Computed values

r2SCAN run on intermetallic Na6Li2Hg in P4mm, #99 finished: crystallographic density Dx = 2.14 g/cm^3, ΔE vs. competing phases = 26 meV atom⁻¹, cohesion energy = 1.20 eV/atom, D(EF) = 0.41 per eV per atom
r2SCAN run on barium lead tin oxide BaPbSn2O6 in Imm2, #44 finished: crystallographic density Dx = 8.07 g/cm^3, cohesion energy = 4.86 eV/atom
r2SCAN run on strontium nitride Sr2N in R-3m, #166 finished: crystallographic density Dx = 3.52 g/cm^3, ΔE vs. competing phases = -95 meV atom⁻¹, cohesion energy = 3.48 eV/atom, D(EF) = 0.29 per eV per atom; vs experiment: density = 3.547 g/cm³ (X-ray)
r2SCAN run on La2IO6Cl in P21212, #18 finished: crystallographic density Dx = 5.40 g/cm^3, ΔE vs. competing phases = 9 meV atom⁻¹, cohesion energy = 4.92 eV/atom
r2SCAN+rVV10 run on ScPS4 in P-1 finished: crystallographic density Dx = 2.57 g/cm^3, ΔE vs. competing phases = -49 meV atom⁻¹, cohesion energy = 4.44 eV/atom
r2SCAN run on NaBO2 in Cmc21, #36 finished: crystallographic density Dx = 2.43 g/cm^3, ΔE vs. competing phases = 40 meV atom⁻¹, cohesion energy = 5.63 eV/atom; vs experiment: NaBO2 (phase not stated): density = 2.46 g/cm³ (298 K, hexagonal crystals)
r2SCAN run on Y4Ge2Sb in I-42d, #122 finished: crystallographic density Dx = 5.71 g/cm^3, ΔE vs. competing phases = 31 meV atom⁻¹, cohesion energy = 4.89 eV/atom, D(EF) = 0.56 per eV per atom
r2SCAN run on barium gallium silicide BaGaSi in P-6m2, #187 finished: crystallographic density Dx = 4.87 g/cm^3, ΔE vs. competing phases = -6 meV atom⁻¹, cohesion energy = 3.74 eV/atom, D(EF) = 0.40 per eV per atom
rev-vdW-DF2 run on ThSbTe in P4/nmm, #129 finished: crystallographic density Dx = 8.96 g/cm^3, ΔE vs. competing phases = -53 meV atom⁻¹, D(EF) = 0.49 per eV per atom
PBEsol run on TaGa4 in Im-3m finished: crystallographic density Dx = 7.13 g/cm^3, D(EF) = 0.90 per eV per atom
r2SCAN run on cesium calcium tin oxide Cs2CaSnO4 in P2/c, #13 finished: crystallographic density Dx = 5.80 g/cm^3, ΔE vs. competing phases = 118 meV atom⁻¹, cohesion energy = 4.26 eV/atom
r2SCAN+rVV10 run on titanium tungsten nickel boride TiW2NiB3 in Cmc21, #36 finished: crystallographic density Dx = 11.81 g/cm^3, ΔE vs. competing phases = 19 meV atom⁻¹, cohesion energy = 7.15 eV/atom, D(EF) = 0.36 per eV per atom
r2SCAN run on double perovskite Pb2MgTeO6 in R-3, #148 finished: crystallographic density Dx = 8.61 g/cm^3, ΔE vs. competing phases = 2 meV atom⁻¹, cohesion energy = 4.28 eV/atom
r2SCAN run on strontium uranium oxide SrUO4 in Cmmm, #65 finished: crystallographic density Dx = 6.59 g/cm^3, cohesion energy = 6.46 eV/atom
r2SCAN+D4 run on Ga3AsO6 in Pm, #6 finished: crystallographic density Dx = 5.07 g/cm^3, ΔE vs. competing phases = 65 meV atom⁻¹
r2SCAN+rVV10 run on intermetallic Ba3Au2Bi2 in R3m, #160 finished: crystallographic density Dx = 7.85 g/cm^3, ΔE vs. competing phases = 131 meV atom⁻¹, cohesion energy = 3.63 eV/atom, D(EF) = 0.09 per eV per atom
r2SCAN+rVV10 run on K3PS4 in Pnma, #62 finished: crystallographic density Dx = 2.18 g/cm^3, cohesion energy = 3.52 eV/atom
r2SCAN run on InGeP in P3m1, #156 finished: crystallographic density Dx = 4.88 g/cm^3, ΔE vs. competing phases = 32 meV atom⁻¹, cohesion energy = 3.44 eV/atom
r2SCAN run on Sr3Sn2O3Te3 in R3m, #160 finished: crystallographic density Dx = 5.37 g/cm^3, ΔE vs. competing phases = 65 meV atom⁻¹, cohesion energy = 4.33 eV/atom
r2SCAN run on Pt3B2 in R-3c, no spin finished: crystallographic density Dx = 16.41 g/cm^3, cohesion energy = 6.13 eV/atom, D(EF) = 0.129 per eV per atom
r2SCAN+rVV10 run on Zr2PCl2 in P-3m1 finished: crystallographic density Dx = 4.41 g/cm^3, ΔE vs. competing phases = 7 meV atom⁻¹, cohesion energy = 5.47 eV/atom, D(EF) = 0.26 per eV per atom
r2SCAN+rVV10 run on Ti2AsPo2 in R-3m, #166 finished: crystallographic density Dx = 8.02 g/cm^3, ΔE vs. competing phases = -16 meV atom⁻¹, cohesion energy = 4.33 eV/atom, D(EF) = 0.48 per eV per atom
r2SCAN run on LaScGeH in I4/mmm, #139 finished: crystallographic density Dx = 5.36 g/cm^3, ΔE vs. competing phases = 31 meV atom⁻¹, cohesion energy = 4.39 eV/atom, D(EF) = 0.29 per eV per atom
r2SCAN+rVV10 run on intermetallic SrAu4 in Cmmm, #65 finished: crystallographic density Dx = 12.73 g/cm^3, cohesion energy = 3.84 eV/atom, D(EF) = 0.335 per eV per atom